{"compound": "CoTi2", "space_group": "No. 227", "method": "r2SCAN", "remark": "doubtful: it includes the strain energy of another functional's geometry", "energy of formation [eV/atom]": -0.22}
{"compound": "Ag4Pd3Mn", "space_group": "No. 71", "system": "opposite spins on successive (110) layers", "method": "PBEsol", "volume [Å³/atom]": 15.5}
{"compound": "YGaO3", "space_group": "Pm-3m", "method": "RPA@r2SCAN", "energy of formation [eV/atom]": -2.78}
{"compound": "SnU", "space_group": "No. 166", "method": "MACE-MPA-0 (machine-learned potential)", "lowest optical phonon at the zone centre (negative if imaginary) [cm⁻¹]": 71.92}
{"compound": "BiZrSc", "space_group": "No. 139", "system": "biaxially strained by -1.5% in the (110) plane", "method": "vdW-DF2", "density of states within about 0.2 eV of the Fermi level [states/eV per atom]": 1.306, "energy relative to the unstrained cell [meV/atom]": 4.760, "mean in-plane stress, positive in tension [GPa]": -1.979}
{"compound": "FeSrBa2O6", "space_group": "No. 87", "method": "PBEsol", "density of states within about 0.2 eV of the Fermi level [states/eV per atom]": 0.482, "spin polarisation near the Fermi level [%]": -97.12, "largest spin moment on one atom [μB]": 2.278}
{"compound": "CdAu2GeS4", "space_group": "No. 31", "method": "PET-MAD-S 1.6 (machine-learned potential)", "volume [Å³/atom]": 23.0}
{"compound": "NiPt5Co4", "space_group": "No. 123", "system": "pressure: 1.5 GPa", "method": "r2SCAN", "volume [Å³/atom]": 13.2}
{"compound": "Ca6SO2F6", "space_group": "P-31m", "method": "r2SCAN+D3(BJ)-ATM", "mean electron mass [m_e]": 0.56}
{"compound": "CdPb3SeTe3", "space_group": "No. 8", "system": "biaxially strained by +3% in the (001) plane", "method": "HSE06", "calculated smallest direct gap [eV]": 1.442}
{"compound": "Ga2Zn4La", "space_group": "No. 65", "system": "pressure: 5 GPa", "method": "HSE12s", "density of states within about 0.2 eV of the Fermi level [states/eV per atom]": 0.271}
{"compound": "La4GeAsTe2", "space_group": "No. 10", "system": "biaxially strained by +0.5% in the (010) plane", "method": "HSE06", "density of states within about 0.2 eV of the Fermi level [states/eV per atom]": 0.286, "energy relative to the unstrained cell [meV/atom]": 0.614, "mean in-plane stress, positive in tension [GPa]": 0.582}